Simulation summary

cinnabar-type HgTe by PBEsol+D3(BJ) (remark: doubtful: the gap is so narrow that the bands may be inverted) → effective mass of electrons 0.28 m₀ [observed: HgTe (zincblende, F-43m): electron mass = 0.031 m_e]
W4SSe7 (P3m1, no. 156), -1% uniaxial strain along [11-20] by GFN1-xTB (tight binding) (remark: doubtful) → effective mass of electrons 0.67 m₀
Janus SnSSe, -0.75% biaxial strain in the (0001) plane by PBE+D3(BJ) → effective mass of electrons 0.32 m₀
rutile-type CaBr2 (P42/mnm), +2% uniaxial strain along [110], other dimensions held by DFT (PBEsol) → effective mass of electrons 0.64 m₀